1. 180-degree domain wall lying in (100) in ferroelectric Pca21 Zr0.75Hf0.25O2, with the tetragonal pattern kept and the polar layers in register, cations ordered with one Hf in each 12-atom cell: HSE06 on r2SCAN+rVV10 geometries (remark: not checked against measurements; the cell's two walls differ) domain wall energy density 181.1 mJ/m², Eb for whole-wall migration by one step, oxygen staying within its cation tetrahedron 99.5 mJ/m²
2. w-LiI with a 180° domain wall on (21-30), an IDB* with a kink every 2½ cells, whose step moves those kinks, at -3% biaxial strain across the polar axis: LDA on r2SCAN+rVV10 geometries (remark: not checked against measurements) domain wall energy density 44.7 mJ/m², Peierls energy barrier for one-step translation of the whole domain wall 32.8 mJ/m²
3. 180-degree domain wall lying in (010) in ferroelectric Pca21 ZrO2, with the tetragonal pattern kept and the polar layers in register, strained across the polar axis by +1.5% along a and 0% along b: HSE06 on r2SCAN+rVV10 geometries (remark: not checked against measurements) domain wall energy density 250.6 mJ/m², Eb for whole-wall migration by one step, oxygen staying within its cation tetrahedron 21.7 mJ/m²
4. the 180° domain wall on (010) in polar orthorhombic (Pca21) HfO2, with the tetragonal pattern kept and the polar layers shifted by half a cell, strained across the polar axis by +3% along a and 0% along b: DFT-PBEsol (remark: not checked against measurements) domain wall energy density 281.9 mJ/m², Eb for whole-wall migration by one step, oxygen staying within its cation tetrahedron 38.6 mJ/m², polarisation jump ΔP across the wall, oxygen not leaving its cation tetrahedron 95.0 μC/cm²
5. w-BeO with a 180° domain wall on (31-40), an IDB* with a kink every 3½ cells, whose step moves those kinks, at -4% biaxial strain across the polar axis: DFT-r2SCAN (remark: not checked against measurements) domain wall energy density 280.4 mJ/m², Peierls energy barrier for one-step translation of the whole domain wall 185.1 mJ/m², polarisation difference between the two domains separated by the wall 274.1 μC/cm²
6. w-ZnO with a 180° domain wall on (31-40), an IDB* with a kink every 3½ cells, whose step moves those kinks, at +2% biaxial strain across the polar axis: DFT-r2SCAN (remark: not checked against measurements) domain wall energy density 159.8 mJ/m², Peierls energy barrier for one-step translation of the whole domain wall 47.3 mJ/m², polarisation difference between the two domains separated by the wall 152.3 μC/cm²
7. w-Al0.574Mg0.213Hf0.213N with a 180° domain wall on (10-10), the zigzag inversion boundary IDB*, one random arrangement of 216 sites: HSE06 on r2SCAN+rVV10 geometries (remark: not checked against measurements) domain wall energy density 177 mJ/m², average domain wall migration barrier per unit area for a one-step advance of a flat wall 237 mJ/m²
8. 180-degree domain wall lying in (010) in ferroelectric Pca21 Hf0.875Zr0.125O2, with the tetragonal pattern kept and the polar layers in register, one random arrangement of 216 sites: LDA on r2SCAN+rVV10 geometries (remark: not checked against measurements) domain wall energy density 431 mJ/m², mean barrier for the wall to move one step, held flat (with oxygen staying in its cation tetrahedron) 52 mJ/m²
9. 180-degree domain wall lying in (100) in ferroelectric Pca21 Hf0.5Zr0.5O2, with the tetragonal pattern kept and the polar layers in register, cations ordered in planes that alternate along c, at -1% biaxial strain across the polar axis: r2SCAN+rVV10 (remark: not checked against measurements; the cell's two walls differ) domain wall energy density 273 mJ/m², Eb for whole-wall migration by one step, oxygen staying within its cation tetrahedron 89.8 mJ/m²
10. w-Al0.750Lu0.250N with a 180° domain wall on (10-10), the zigzag inversion boundary IDB*, one random arrangement of 216 sites: r2SCAN on r2SCAN+rVV10 geometries (remark: not checked against measurements) domain wall energy density 140 mJ/m², average domain wall migration barrier per unit area for a one-step advance of a flat wall 409 mJ/m²
11. 180-degree domain wall lying in (010) in ferroelectric Pca21 Hf0.625Zr0.375O2, with the tetragonal pattern kept and the polar layers in register, one random arrangement of 216 sites: r2SCAN+rVV10 (remark: not checked against measurements) domain wall energy density 393 mJ/m², mean barrier for the wall to move one step, held flat (with oxygen staying in its cation tetrahedron) 48 mJ/m²
12. w-GaN with a 180° domain wall on (31-40), an IDB* with a kink every 3½ cells, whose step moves those kinks, at -1% biaxial strain across the polar axis: DFT-PBEsol (remark: not checked against measurements) domain wall energy density 377.2 mJ/m², Peierls energy barrier for one-step translation of the whole domain wall 160.0 mJ/m², polarisation difference between the two domains separated by the wall 275.6 μC/cm²
13. w-SiC with a 180° domain wall on (11-20), the armchair inversion boundary, at -4% biaxial strain across the polar axis: DFT-r2SCAN (remark: not checked against measurements) domain wall energy density 635.6 mJ/m², Peierls energy barrier for one-step translation of the whole domain wall 727.6 mJ/m², polarisation difference between the two domains separated by the wall 419.4 μC/cm²
14. w-AlN with a 180° domain wall on (31-40), an IDB* with a kink every 3½ cells, whose step moves those kinks, at +5% biaxial strain across the polar axis: HSE06 on r2SCAN+rVV10 geometries (remark: not checked against measurements) domain wall energy density 211 mJ/m², Peierls energy barrier for one-step translation of the whole domain wall 80.9 mJ/m²
15. w-BN with a 180° domain wall on (21-30), an IDB* with a kink every 2½ cells, whose step moves those kinks, at +4% biaxial strain across the polar axis: HSE06 on r2SCAN+rVV10 geometries (remark: not checked against measurements) domain wall energy density 765.1 mJ/m², Peierls energy barrier for one-step translation of the whole domain wall 631.4 mJ/m²
16. the 180° domain wall on (21-30) in wurtzite Al0.667Sc0.333N, an IDB* with a kink every 2½ cells, whose step moves those kinks, one random arrangement of 216 sites: r2SCAN+rVV10 (remark: not checked against measurements) domain wall energy density 214 mJ/m²